Calculated properties

Y2ScRu5B2 (P4/mbm) by DFT (r2SCAN) => formation energy -0.45 eV per atom
MgAl2SnO6 (R3) by DFT (r2SCAN) => formation energy -2.77 eV per atom
HfPd6Au2 (P42/mnm) by DFT (r2SCAN) => formation energy -0.47 eV per atom
TiTa6Nb2 (P-3m1) by DFT (r2SCAN) => formation energy 0.02 eV per atom
Rb2CuCl4 (P4/mmm) by r2SCAN+rVV10 => formation energy -1.66 eV per atom
Ni5RuRh4 (C2/m) by DFT (r2SCAN) => formation energy 0.05 eV per atom
Ba2SrTaO6 (C2/m) by DFT (r2SCAN) => formation energy -2.99 eV per atom
Sr3Ru4Sn4 (I-43m) by DFT (r2SCAN) => formation energy -0.38 eV per atom
Sc3NiGe3 (C2/m) by DFT (r2SCAN) => formation energy -0.87 eV per atom
Ba3Ag2Zn9 (Immm) by DFT (r2SCAN) => formation energy -0.16 eV per atom
YScGe2 (Pmc21) by DFT (r2SCAN) => formation energy -0.90 eV per atom
YSc2AlN (P4/mmm) by DFT (r2SCAN) => formation energy -1.12 eV per atom
LaMg3As3 (Pnma) by DFT (r2SCAN) => formation energy -1.05 eV per atom
NH4AlBr4 (I41/a) by r2SCAN+rVV10 => formation energy -0.89 eV per atom
Gd4BCl5 (C2/m) by r2SCAN+rVV10 => formation energy -1.97 eV per atom
Pt3Zn (I4/mmm) by DFT (r2SCAN) => formation energy -0.36 eV per atom
CsNaSn2Br6 (R3) by r2SCAN+rVV10 => formation energy -1.24 eV per atom
Sc4AgGaAl2 (R-3m) by DFT (r2SCAN) => formation energy -0.45 eV per atom
TiZnSn (Amm2) by DFT (r2SCAN) => formation energy -0.21 eV per atom
CaNi5Ga7 (Imm2) by DFT (r2SCAN) => formation energy -0.40 eV per atom
Zn3Co2Al4O12 (C2/m) by r2SCAN+U => formation energy -2.47 eV per atom
Cs2HgCd2Se4 (C2/m) by r2SCAN+rVV10 => formation energy -0.91 eV per atom
Mg4HfIn5 (P4/mmm) by DFT (r2SCAN) => formation energy -0.14 eV per atom
MnPt4Cu4 (I4/mmm) by DFT (r2SCAN) => formation energy -0.25 eV per atom